DFT results

With transition-state theory on rev-vdW-DF2//r²SCAN+rVV10, we obtain for the reaction Ru(tmm)(CO)3 → Ru(tmm)(CO)2* + CO* (Ru(tmm)(CO)3 = tricarbonyl(trimethylenemethane)ruthenium) at a full inhibitor layer of butylphosphonic acid (bound by BuPO3H2 → PC4H10O3* + ½ H2; 5.7 per nm²), less one molecule per cell, on bare Ru(0001) (1.57 nm² cell, gas at 10 Pa) (remark: not checked against measurements; from a constrained structure, not a true saddle; the inhibitors move aside, over an unknown barrier; the reference layer relaxed to a lower form; with estimated vibrations) a log10 of the rate constant from the adsorbed state in s⁻¹ at 250 °C of -22.0. With PBE0-D3(BJ)//ωB97X-D3(BJ), we obtain for the gas-phase dissociative ionization e⁻ + MoO2HCl → MoO2Cl + H⁺ + 2 e⁻ (remark: not checked against measurements) a thermochemical onset at 0 K of 16.50 eV. With r²SCAN+rVV10, we obtain for the reaction Si-N + HF → Si-F + H-N of one molecule with one Si-N bond in amorphous Si2N2O (at one 1.75 Å bond picked as typical, with the attacked Si bonded to 4 N, and the leaving N to 3 Si at angles of 109° and 121° to the bond) (remark: this method missed its lab check on reaction energies; a learned potential made the glass; the attacked bond doesn't fully break) a Δ$_r$E relative to the infinitely separated molecule and glass, negative if exoergic of 0.14 eV. With binary-encounter-Bethe (BEB) theory on Hartree-Fock orbitals with an ωB97M-V threshold, we obtain for gaseous SiMe2Cl2 (name: dichlorodimethylsilane) (remark: not checked against measurements) a total cross section for ionization by electron impact at 12 eV of 0.136 Å², a total cross section for ionization by electron impact at 15 eV of 1.32 Å², a total cross section for ionization by electron impact at 20 eV of 4.77 Å², a total cross section for ionization by electron impact at 30 eV of 9.70 Å², a total cross section for ionization by electron impact at 50 eV of 13.7 Å² and a total cross section for ionization by electron impact at 70 eV of 14.5 Å².